Q: What does hybrid DFT (HSE06) give for N-site O complexed with Al-site B in AlN (aluminium nitride) (charge 0, spin 1/2, about Cs symmetry, nucleus: Al with 4 N at 1.87 to 1.90 Å, 4.82 Å from the atom with the most spin, mean of 2 alike) (remark: the isotropic part lacks core polarization)?
A: The isotropic ²⁷Al hyperfine coupling a is 15.8 MHz and the axial ²⁷Al hyperfine coupling b (A∥ = a + 2b) is 0.83 MHz.